4H-SiC in P63mc by HSE06 → theoretical largest gap near EF 3.169 eV, theoretical energy of the lowest unoccupied state relative to the highest occupied state 3.169 eV [measured: band gap = 3.27 eV (4H)]
hafnium zirconium tin sulfide HfZrSnS6, nanosheet by HSE06 → theoretical largest gap near EF 1.650 eV, theoretical energy of the lowest unoccupied state relative to the highest occupied state 1.650 eV
barium hafnium sulfide Ba2HfS4 in P21/m, monoclinic, As on the S site (site 1 of 3), 1 in 16 by HSE06 → theoretical largest gap near EF 1.480 eV, theoretical energy of the lowest unoccupied state relative to the highest occupied state 1.193 eV, total magnetic moment per cell 1 μB, maximum local spin moment 0.447 μB
InGa3Al3Sb7 in Imm2 by HSE06 → theoretical largest gap near EF 1.077 eV, theoretical energy of the lowest unoccupied state relative to the highest occupied state 1.077 eV
O9 Te4 in R-3, rhombohedral, Nb on the Te site (6-fold site), 1 in 8 by HSE06 (remark: doubtful: a missing or small moment may come from starting with too little spin, or none) → theoretical largest gap near EF 3.474 eV, theoretical energy of the lowest unoccupied state relative to the highest occupied state 0.000 eV, total magnetic moment per cell 0.000 μB, maximum local spin moment 0.000 μB
germanium in P-3m1, trigonal by HSE06 → theoretical largest gap near EF 0.374 eV, theoretical energy of the lowest unoccupied state relative to the highest occupied state 0.374 eV
Ge5 Se2 Sn2 Te5 in Cm, monoclinic by HSE06 → theoretical largest gap near EF 0.701 eV, theoretical energy of the lowest unoccupied state relative to the highest occupied state 0.701 eV
orthorhombic potassium niobate by SCAN0 → theoretical largest gap near EF 4.488 eV, theoretical energy of the lowest unoccupied state relative to the highest occupied state 4.488 eV
zinc aluminate spinel by EV93 → theoretical largest gap near EF 4.491 eV, theoretical energy of the lowest unoccupied state relative to the highest occupied state 4.491 eV
ordered Cd0.4Hg0.4Zn0.2Se in I-4m2, tetragonal, S on the Se site (next to 2 Cd and 2 Zn), 10% S by r²SCAN → theoretical largest gap near EF 0.303 eV, theoretical energy of the lowest unoccupied state relative to the highest occupied state 0.303 eV
Al2 S1 Se2 in I41md, tetragonal, neutral Al vacancy, 30-atom cell by r²SCAN → theoretical largest gap near EF 1.775 eV, theoretical energy of the lowest unoccupied state relative to the highest occupied state 0.000 eV
cesium gallium hydride CsGaH4 in Pnma, orthorhombic by HSE06 → theoretical largest gap near EF 6.152 eV, theoretical energy of the lowest unoccupied state relative to the highest occupied state 6.152 eV
ordered InAs0.875Sb0.125 in I-42m, tetragonal, neutral As vacancy (site 2 of 3), 32-atom cell by mBEEF → theoretical largest gap near EF 0.239 eV, theoretical energy of the lowest unoccupied state relative to the highest occupied state 0.000 eV
ordered CsCl0.25I0.75 in Cmmm, orthorhombic, Ba on the Cs site (next to 1 Cl and 5 I), 1 in 16 by PBEsol → theoretical largest gap near EF 3.744 eV, theoretical energy of the lowest unoccupied state relative to the highest occupied state 0.000 eV
barium titanium lead oxide Ba3Ti2PbO9 in P-3m1, trigonal by vdW-DF-cx → theoretical largest gap near EF 1.856 eV, theoretical energy of the lowest unoccupied state relative to the highest occupied state 1.856 eV
ordered Mg0.75Hg0.25Te in P-43m, cubic by HSE06 → theoretical largest gap near EF 2.012 eV, theoretical energy of the lowest unoccupied state relative to the highest occupied state 2.012 eV
potassium copper selenide KCu3Se2 in C2/m, monoclinic, neutral Se vacancy (4-fold site), 36-atom cell by rVV10 → theoretical largest gap near EF 0.595 eV, theoretical energy of the lowest unoccupied state relative to the highest occupied state 0.595 eV
TaNO in I41md by r²SCAN → theoretical largest gap near EF 1.946 eV, theoretical energy of the lowest unoccupied state relative to the highest occupied state 1.946 eV [measured: TaNO (P21/c): band gap = 2.5 eV (approximate value)]
CuMoO4 in Cmcm, neutral O interstitial, 36-atom cell by HISS (remark: doubtful) → theoretical largest gap near EF 4.306 eV
titanium ruthenium oxide TiRuO3 in P21/m, monoclinic by HSE06 → theoretical largest gap near EF 1.967 eV, theoretical energy of the lowest unoccupied state relative to the highest occupied state 1.967 eV
Br2 Cl1 Y1 in C2/m, monoclinic, Se on the Br site, 1 in 16 by evGW@r²SCAN (remark: doubtful) → theoretical largest gap near EF 3.913 eV
titanium manganese oxide TiMn2O6 in P-31m, trigonal by HSE06 (remark: not the ground state) → theoretical largest gap near EF 2.578 eV, theoretical energy of the lowest unoccupied state relative to the highest occupied state 2.578 eV, maximum local spin moment 2.892 μB
NaLa2FeO6 in R-3, Sr substituting for La, 1 in 6 by DD-r²SCANH → theoretical largest gap near EF 2.181 eV, theoretical energy of the lowest unoccupied state relative to the highest occupied state 0.333 eV, total magnetic moment per cell 10 μB, maximum local spin moment 2.726 μB
Ba2BiI in R-3m, Ca substituting for Ba, 1 in 14 by DD-r²SCANH → theoretical largest gap near EF 1.863 eV, theoretical energy of the lowest unoccupied state relative to the highest occupied state 1.863 eV